Computed values

* bare Co(0001), ordered monolayer of the alcohol C12H26O (R-OH → RO* + ½ H2, R = dodecyl), 4.76 molecules per nm², 1 per cell: optB88-vdW on rev-vdW-DF2 geometries (remark: not checked against measurements) energy change per molecule on reaction of the gas with the uncoated surface (negative if energy is released) -2.18 eV
* clean (110) facet of RuAl, ordered monolayer of the thiol C11H24S (R-SH → RS* + ½ H2, R = undecyl), packing density 5.32 molecules/nm², 2 per supercell: r2SCAN+rVV10 on rev-vdW-DF2 geometries (remark: not checked against measurements; r2SCAN+rVV10's magnetism here may be an artefact) energy change per molecule on reaction of the gas with the uncoated surface (negative if energy is released) -2.95 eV, bare-substrate work function 4.81 eV
* unpassivated (0001) face of hexagonal La<sub>2</sub>O<sub>3</sub>, ordered monolayer of the phosphonic acid C12H27O3P (R-PO(OH)2 → RPO3H* + H*, R = dodecyl, H* on a surface anion), packing density 2.99 molecules/nm², 2 per supercell: BEEF-vdW on rev-vdW-DF2 geometries (remark: not checked against measurements; protons moved, so the layer isn't quite the equation's product; includes a rearrangement of the surface) energy change per molecule on reaction of the gas with the uncoated surface (negative if energy is released) -3.83 eV
* clean (10-10) facet of AlN, ordered monolayer of the carboxylic acid C13H10O2 (R-COOH → RCOO* + H*, R = biphenyl-4-yl, H* on a surface anion), packing density 2.59 molecules/nm², 2 per supercell: rev-vdW-DF2 (remark: not checked against measurements) energy change per molecule on reaction of the gas with the uncoated surface (negative if energy is released) -5.10 eV, area-normalized reaction energy with respect to the uncoated substrate and the vapor (negative values favorable) -13.2 eV/nm²
* bare CoSi2(111), ending in a Si-Co-Si trilayer, ordered monolayer of the phosphonic acid C6H7O3P (R-PO(OH)2 → RPO3H* + ½ H2, R = phenyl), packing density 4.1 molecules/nm², 2 per supercell: BEEF-vdW on rev-vdW-DF2 geometries (remark: not checked against measurements; a proton has passed between the heads, so the equation gives their average form; includes a rearrangement of the surface) energy change per molecule on reaction of the gas with the uncoated surface (negative if energy is released) -1.92 eV
* Al(111) (clean surface), ordered monolayer of the thiol C6H6S (R-SH → RS* + ½ H2, R = phenyl), packing density 4.84 molecules/nm², 2 per supercell: optB88-vdW on rev-vdW-DF2 geometries (remark: not checked against measurements; a thicker slab binds a little more weakly) energy change per molecule on reaction of the gas with the uncoated surface (negative if energy is released) -1.45 eV
* bare monoclinic HfO2(001), ordered monolayer of the thiol C6HF5S (R-SH → RS* + H*, R = pentafluorophenyl, H* on a surface anion), 1.9 molecules per nm², 1 per cell: rev-vdW-DF2 (remark: not checked against measurements; the surface may rebuild to a lower form; the reference surface relaxed to a lower form) energy change per molecule on reaction of the gas with the uncoated surface (negative if energy is released) -2.03 eV, area-normalized reaction energy with respect to the uncoated substrate and the vapor (negative values favorable) -3.8 eV/nm²
* bare rutile SnO<sub>2</sub>(110), ordered monolayer of the carboxylic acid C7H5F9O2 (R-COOH → RCOO* + H*, R = 1H,1H,2H,2H-perfluorohexyl, H* on a surface anion), packing density 1.86 molecules/nm², 2 per supercell: rev-vdW-DF2 (remark: not checked against measurements; sensitive to the slab's thickness) energy change per molecule on reaction of the gas with the uncoated surface (negative if energy is released) -3.03 eV, area-normalized reaction energy with respect to the uncoated substrate and the vapor (negative values favorable) -5.7 eV/nm²
* bare rutile TiO<sub>2</sub>(110), ordered monolayer of the carboxylic acid C7H6O2 (R-COOH → RCOO* + H*, R = phenyl, H* on a surface anion), packing density 3.49 molecules/nm², 2 per supercell: r2SCAN+rVV10 on rev-vdW-DF2 geometries (remark: not checked against measurements; sensitive to the slab's thickness) energy change per molecule on reaction of the gas with the uncoated surface (negative if energy is released) -2.05 eV
* bare TiC(100), ordered monolayer of the phosphonic acid C8H19O3P (R-PO(OH)2 → RPO3H* + ½ H2, R = octyl), 3.06 molecules per nm², 2 per cell: r2SCAN+rVV10 on rev-vdW-DF2 geometries (remark: not checked against measurements) energy change per molecule on reaction of the gas with the uncoated surface (negative if energy is released) -2.37 eV, bare-substrate work function 4.55 eV
* bare ZrN(100), ordered monolayer of the carboxylic acid C13H26O2 (R-COOH → RCOO* + ½ H2, R = dodecyl), 3.82 molecules per nm², 2 per cell: optB88-vdW on rev-vdW-DF2 geometries (remark: not checked against measurements) energy change per molecule on reaction of the gas with the uncoated surface (negative if energy is released) -4.45 eV
* bare Cu(110), ordered monolayer of the amine C10H6F17N (R-NH2 → RNH2*, R = 1H,1H,2H,2H-perfluorodecyl), 2.79 molecules per nm², 1 per cell: r2SCAN+rVV10 on rev-vdW-DF2 geometries (remark: not checked against measurements; a thicker slab binds a little more weakly) energy change per molecule on reaction of the gas with the uncoated surface (negative if energy is released) -1.93 eV
* Rh(111) (clean surface), ordered monolayer of the carboxylic acid C7H5F9O2 (R-COOH → RCOO* + ½ H2, R = 1H,1H,2H,2H-perfluorohexyl), packing density 2.68 molecules/nm², 1 per supercell: BEEF-vdW on rev-vdW-DF2 geometries (remark: not checked against measurements) energy change per molecule on reaction of the gas with the uncoated surface (negative if energy is released) -1.05 eV, bare-substrate work function 5.36 eV
* 4H-SiC(0001), with one OH on each top Si atom, ordered monolayer of the aminosilane C8H21NSi (O-H* + R-SiMe2(NMe2) → O-SiMe2R* + HNMe2, R = butyl), 2.44 molecules per nm², 1 per cell: r2SCAN+rVV10 on rev-vdW-DF2 geometries (remark: not checked against measurements; on the hexagonally stacked one of this polytype's two terraces) energy change per molecule on reaction of the gas with the uncoated surface (negative if energy is released) -0.46 eV
* bare Ni(111), ordered monolayer of the thiol C12H26S (R-SH → RS* + ½ H2, R = dodecyl), 3.85 molecules per nm², 1 per cell: BEEF-vdW on rev-vdW-DF2 geometries (remark: not checked against measurements) energy change per molecule on reaction of the gas with the uncoated surface (negative if energy is released) -1.94 eV, bare-substrate work function 5.28 eV
* clean wz-ZnO(10-10) surface, ordered monolayer of the carboxylic acid C12H24O2 (R-COOH → RCOO* + H*, R = undecyl, H* on a surface anion), packing density 2.98 molecules/nm², 1 per supercell: r2SCAN+rVV10 on rev-vdW-DF2 geometries (remark: not checked against measurements) energy change per molecule on reaction of the gas with the uncoated surface (negative if energy is released) -3.34 eV